Calculated properties

W4Te5Se3 [Cm] was studied in optB88-vdW (remark: doubtful: it includes the strain energy of another functional's geometry), where its ΔH_mix relative to WSe2 (P63/mmc) and WTe2 (P63/mmc) equals 19.26 meV per atom.